First-principles data

free-standing (10-11) La2O3 slab (hexagonal, P-3m1) comprising 6 cation layers, indexed on a 3.9 × 3.9 × 6.1 Å cell, 2×1 cell, with 5 H2O taken up on each face per 55 Å² cell | PBEsol on r²SCAN+rVV10 geometries (remark: not checked against measurements) | energy referenced to the hexagonal bulk (P-3m1) and free H2O at 0 K -241.2 meV per cation